{"formula": "La4AgPdNi6As8", "sg": "I-42m", "xc": "MACE-MPA-0 (machine-learned potential)", "transverse speed of sound in a polycrystal [km/s]": 2.260, "elastic Debye temperature [K]": 287.0}
{"formula": "Sr5CaO6", "sg": "C2/m", "xc": "PBEsol", "transverse speed of sound in a polycrystal [km/s]": 3.549, "elastic Debye temperature [K]": 462.2}
{"formula": "Sc6AsP2Sb3", "sg": "C2/m", "xc": "MACE-MPA-0 (machine-learned potential)", "transverse speed of sound in a polycrystal [km/s]": 3.023, "elastic Debye temperature [K]": 355.7}
{"formula": "HfZr3Pd4Cu4In4", "sg": "P-43m", "xc": "PET-MAD-S 1.6 (machine-learned potential)", "transverse speed of sound in a polycrystal [km/s]": 2.243, "elastic Debye temperature [K]": 291.0}
{"formula": "Ca6SeTe2S3", "sg": "C2", "xc": "r²SCAN", "transverse speed of sound in a polycrystal [km/s]": 3.139, "elastic Debye temperature [K]": 345.5}
{"formula": "Be3ZnTeS3", "sg": "R3m", "xc": "PET-MAD-S 1.6 (machine-learned potential)", "transverse speed of sound in a polycrystal [km/s]": 3.609, "elastic Debye temperature [K]": 458.7}
{"formula": "Cu2HgSiTeS3", "sg": "Cm", "xc": "PET-OMAD-S (machine-learned potential)", "transverse speed of sound in a polycrystal [km/s]": 2.087, "elastic Debye temperature [K]": 254.1}
{"formula": "Y2Ag2MgGa2", "sg": "C2/m", "xc": "r²SCAN", "transverse speed of sound in a polycrystal [km/s]": 2.241, "elastic Debye temperature [K]": 269.6}
{"formula": "ordered Ta0.25Nb0.75Pt3", "sg": "Fmm2", "xc": "PET-OMat-S (machine-learned potential)", "transverse speed of sound in a polycrystal [km/s]": 2.292, "elastic Debye temperature [K]": 304.1}
{"formula": "Y2TaBiO8", "sg": "I-4m2", "xc": "MACE-MPA-0 (machine-learned potential)", "transverse speed of sound in a polycrystal [km/s]": 2.272, "elastic Debye temperature [K]": 304.4}
{"formula": "FeCu3PtPd4", "sg": "Fmm2", "xc": "EAM (force field)", "transverse speed of sound in a polycrystal [km/s]": 2.040, "elastic Debye temperature [K]": 287.4}
{"formula": "ordered Ta0.5Nb2.5S4", "sg": "Pm", "xc": "PET-MAD-S 1.6 (machine-learned potential)", "transverse speed of sound in a polycrystal [km/s]": 3.147, "elastic Debye temperature [K]": 386.2}